PBEsol gives Ba incorporated on the Sr sublattice (12-fold site) in In$_{3}$O$_{2}$Sr$_{9}$ (No. 164) (1 in 18) an electronic DOS in a window of about ±0.4 eV centered on the Fermi energy of 0.812 states/eV per atom.

r2SCAN gives Y incorporated on the Ca sublattice (next to 3 Ag, 6 P and 3 Zn) in Ag$_{2}$Ca$_{3}$P$_{4}$Zn$_{2}$ (No. 164) (1 in 9) an electronic DOS in a window of about ±0.4 eV centered on the Fermi energy of 0.184 states/eV per atom.